First-principles data

1. Cs2SnI6 [Fm-3m], ion: I, by: vacancy, directions: 1: a search for hops corrected in HSE06 (with a learned potential, which alone relaxed some or all structures) (remark: here with no correction for the supercell's size) migration barrier for I by vacancies along the easiest path, by HSE06 0.60 eV